Simulation summary

With r²SCAN+D3(BJ), we obtain for Zr$_{\mathrm{Ti}}$ in Ti$_2$NbZn$_3$ (space group P4/mmm) (1 of 8 replaced) (remark: doubtful: it includes the strain energy of another functional's geometry) a substitution energy of 0.06 eV. With r²SCAN+rVV10, we obtain for Au$_{\mathrm{Ni}}$ in Y$_5$NiPb$_3$ (space group P6$_3$/mcm) (1 of 4 replaced) a substitution energy of -0.96 eV. With PBEsol, we obtain for Re$_{\mathrm{Zn}}$ in ilmenite-type ZnSnO$_3$ (1 of 8 replaced) a substitution energy of 3.35 eV. Calculations on Br$_{\mathrm{B}}$ in hexagonal MgB$_2$ (1 of 48 replaced) with r²SCAN+SOC yield a substitution energy of 3.14 eV.